At the r²SCAN+rVV10 level, triclinic C24H12Cl4N4O2S8 (P-1) shows a C 2p partial density of states at the Fermi level per eV per C atom of 0.091, a H 1s partial density of states at the Fermi level per eV per H atom of 0.00, an O 2p partial density of states at the Fermi level per eV per O atom of 0.20, a N 2p partial density of states at the Fermi level per eV per N atom of 0.022, a S 3p partial density of states at the Fermi level per eV per S atom of 0.30 and a Cl 3p partial density of states at the Fermi level per eV per Cl atom of 0.020.
According to r²SCAN, rhombohedral Ti4C2ON (R-3m) has an average Ti Bader charge of 1.79 e, an average C Bader charge of -1.96 e, an average O Bader charge of -1.46 e and an average N Bader charge of -1.78 e.
At the r²SCAN level, monoclinic Tl2SrMgF6 (C2/m) shows a ΔH_f of -3.14 eV per atom.
According to r²SCAN+U, tetragonal CoFeAlO4 (P4_1) has a bandgap pressure coefficient α_P of 0.0 meV/GPa, a calculated hydrostatic deformation potential of the gap (dE_g/dlnV) of 0.01 eV, a calculated derivative of the smallest direct gap with respect to ln V of 0.21 eV, a slope of ln(magnetic moment) vs. ln(volume) of 0.15 and an incompressibility K of 206 GPa.
At the r²SCAN level, Ce2Sc2Si2O (I4/mmm) shows a shortest Sc–O bond length of 2.14 Å, a shortest Ce–O bond length of 2.80 Å and a shortest Sc–Si bond length of 2.90 Å.
According to HSE06, YPaSe4 (C2/m) has a calculated direct band gap of 2.01 eV, a calculated band gap including spin-orbit coupling of 1.79 eV and a calculated smallest same-k valence-to-conduction gap with SOC of 1.93 eV.
At the r²SCAN+rVV10 level, monoclinic FrAuBr4 (P2_1/c) shows an electric field gradient V_zz at Fr of -8.55 ×10²¹ V/m² and a η_Q(Fr) of 0.58.
According to r²SCAN, tetragonal Fe7Ir (P4/mmm) has a mean Fe Bader volume of 11.3 Å³ and a mean Ir Bader volume of 18.6 Å³.
According to r²SCAN, tetragonal Ti3Ru2Pt (P4/mmm) has a R(450 nm) of 55 %, a R(550 nm) of 52 %, a R(633 nm) of 52 % and a R(650 nm) of 53 %.
According to r²SCAN+rVV10, monoclinic TlCuOsCl6 (C2) has a μ_Cu of 0.38 μ_B and a μ_Os of 0.85 μ_B.
According to r²SCAN, HfTi3Fe2 (P4/mmm) has a G of 57.8 GPa, an E-modulus of 147 GPa, a ν of 0.27, a density of 7.80 g/cm³, an incompressibility K of 108 GPa and an A_U of 0.17.
At the r²SCAN level, tetragonal LaNiPtSn2 (P4/nmm) shows an interband ε_2 at 3 eV of 10 and an interband ε_2 at 5 eV of 8.0.